PET-OMat-S (machine-learned potential) run on Mn3Ga (Fm-3m) (remark: not the ground state) finished: E_form = -0.1 eV atom⁻¹
PBEsol run on Co6PdFe (Pmm2) finished: E_form = 0.1 eV atom⁻¹
vdW-DF run on Ag2CuAu3 (P3m1) (remark: doubtful: it includes the strain energy of another functional's geometry) finished: E_form = 0.1 eV atom⁻¹
revTPSS run on SrHgAs (P-6m2) finished: E_form = -0.6 eV atom⁻¹
MACE-MPA-0 (machine-learned potential) run on Ti5SnGa2O2 (Amm2) finished: E_form = -1.2 eV atom⁻¹
PBEsol run on ordered PbHg2S0.5Se2.5 (P3m1) finished: E_form = -0.2 eV atom⁻¹
r2SCAN run on BaAu2SiS3Se (P1) finished: E_form = -1.0 eV atom⁻¹
r2SCAN run on HfZrNb2Ga2 (P4/mmm) finished: E_form = -0.5 eV atom⁻¹
r2SCAN+rVV10 run on VPtGa (P63/mmc) (remark: not the ground state; doubtful) finished: E_form = -0.5 eV atom⁻¹
WC run on ordered Sr0.5Ca1.5IrAgN (Fmmm) (remark: doubtful: it includes the strain energy of another functional's geometry) finished: E_form = -0.6 eV atom⁻¹
PET-MAD-S 1.6 (machine-learned potential) run on HgCu5 (P-62m) finished: E_form = 0.1 eV atom⁻¹
PBE+U run on SrV3Mn4O12 (R-3) finished: E_form = -2.3 eV atom⁻¹
LDA run on Ta2CoAl4 (Cm) (remark: doubtful: it includes the strain energy of another functional's geometry) finished: E_form = -0.2 eV atom⁻¹
r2SCAN run on ZrCr2MnO8 (Cm) finished: E_form = -2.4 eV atom⁻¹
MS2 run on Zr4GaSiC2 (P-6m2) (remark: doubtful: it includes the strain energy of another functional's geometry) finished: E_form = -0.8 eV atom⁻¹
PBEsol run on RaPb2P2 (P-3m1) finished: E_form = -0.3 eV atom⁻¹
r2SCAN+rVV10 run on vanadium digermanide (VGe2) (P6222) finished: E_form = -0.2 eV atom⁻¹
N12 run on Ti2InN (R-3m) finished: E_form = -1.0 eV atom⁻¹
rev-vdW-DF2 run on CaAu5Pb2 (Immm) (remark: doubtful: it includes the strain energy of another functional's geometry) finished: E_form = -0.2 eV atom⁻¹
r2SCAN run on MnCo7 (I4/mmm) (remark: doubtful: it includes the strain energy of another functional's geometry) finished: E_form = -0.1 eV atom⁻¹
HSE06 run on IrCo6Ti5 (Cmmm) (remark: doubtful: it includes the strain energy of another functional's geometry) finished: E_form = -0.1 eV atom⁻¹
rev-vdW-DF2 run on NbPtS2Se2 (Pm) finished: E_form = -0.6 eV atom⁻¹
RPA@r2SCAN run on InGaMgO4 (R3m) finished: E_form = -2.3 eV atom⁻¹
PBEsol run on Na5CoSeO2 (P4/mmm) finished: E_form = -1.1 eV atom⁻¹
SevenNet-0 (machine-learned potential) run on IrPd (I41/amd) finished: E_form = 0.1 eV atom⁻¹
LDA run on C24H56BiI9N4 (P-1) (remark: doubtful: it includes the strain energy of another functional's geometry) finished: E_form = -0.4 eV atom⁻¹
MACE-MPA-0 (machine-learned potential) run on Re3MoS4Te4 (R3m) finished: E_form = -0.5 eV atom⁻¹
MS-B86bl run on gamma-Nb4N3 finished: E_form = -0.9 eV atom⁻¹
PBEsol run on Mg3Se2Te (P3m1) finished: E_form = -1.1 eV atom⁻¹
HSE06 run on ordered Al2Sn0.5Si0.5Te (I-4) finished: E_form = -0.2 eV atom⁻¹
PBEsol run on ordered Mg0.5Cd0.5S0.25Se0.5Te0.25 (Amm2) finished: E_form = -0.8 eV atom⁻¹
MACE-MPA-0 (machine-learned potential) run on V6PdGa (Pm-3) finished: E_form = -0.2 eV atom⁻¹